We ran rVV10 on triclinic C4H5NO4S (space group No. 2) (-1% biaxial strain in the (100) plane) and found that its calculated min. direct gap is 3.536 eV.
When monoclinic ScBr2I (space group No. 12) is calculated with TASK, the calculated min. direct gap is 3.575 eV.
We ran GW (G0W0@r2SCAN) on monoclinic As4Se5 (space group No. 11) and found that its calculated min. direct gap is 2.509 eV.
Experimentally, LiTaO3 (R3c) at ambient pressure has a smallest direct gap of 4.9 eV (298 K). When orthorhombic LiTaO3 (lithium tantalate) (space group No. 62) (at 3 GPa) is calculated with DD-r2SCANH, the calculated min. direct gap is 5.083 eV.